Calculated properties

Compound, System, Functional, Remark, Result
the aqueous equilibrium [Ce(C4H4O6)(H2O)6]⁺ ⇌ [Ce(C4H4O6)(OH)(H2O)5] + H⁺, "ligand, in any protonation state: L-tartrate", ωB97M-V/C-PCM//B3LYP-D4 with no outer waters and a literature proton hydration energy, the same calculation in ωB97M-V/SMD missed its lab check, pKa value at 25 °C 7.8
[Zn(C2H3N3)2(H2O)4]2+ = [Zn(C2H2N3)(C2H3N3)(H2O)4]+ + H+ (aqueous), "ligand, in any protonation state: 1,2,4-triazole", ωB97M-V/SMD//B3LYP-D4 with 12 explicit outer waters, this method missed its lab check; the method's mean absolute error on like measurements is 1.6 log units, pKa value at 25 °C 4.5; ΔG°_rxn(25 °C) 25.7 kJ/mol
ionization equilibrium [Mg(C2H7O7P2)(H2O)4]⁺ ⇌ H⁺ + [Mg(C2H6O7P2)(H2O)4] in aqueous media, "ligand, in any protonation state: 1-hydroxyethane-1,1-diphosphonate", ωB97M-V/SMD//B3LYP-D4 with no outer waters and a literature proton hydration energy, this method missed its lab check; the method's mean absolute error on like measurements is 4.1 log units, pKa value at 25 °C -1.9; ΔG°_rxn(25 °C) -10.7 kJ/mol
ionization equilibrium [Ba(OH)(H2O)7]⁺ ⇌ H⁺ + [Ba(OH)2(H2O)6] in aqueous media, -, r2SCAN-D4/SMD//B3LYP-D4 with 12 explicit outer waters, the same calculation in ωB97M-V/SMD missed its lab check; the method's mean absolute error on like measurements is 2.6 log units, pKa value at 25 °C 13.0